Computed values

* SnSeS in P2_1/c: r2SCAN+rVV10 modulus of rigidity (G) 8 GPa, E 20 GPa
* LaZn3Ge in Cmcm: DFT (r2SCAN) modulus of rigidity (G) 49 GPa, E 122 GPa
* EuIrIn2 in Cmcm: DFT (r2SCAN) modulus of rigidity (G) 30 GPa, E 80 GPa
* DyAgTe2 in P-42_1m: DFT (r2SCAN) modulus of rigidity (G) 23 GPa, E 58 GPa
* SrNi4Sn2 in I4/mcm: DFT-LDA modulus of rigidity (G) 40 GPa, E 109 GPa
* β-CrPO4 in Cmcm: r2SCAN+U+rVV10 modulus of rigidity (G) 90 GPa, E 222 GPa
* Bi3RuNb12O36 in P1: DFT (r2SCAN) modulus of rigidity (G) 62 GPa, E 146 GPa
* CaThRh4 in F-43m: DFT (r2SCAN) modulus of rigidity (G) 54 GPa, E 145 GPa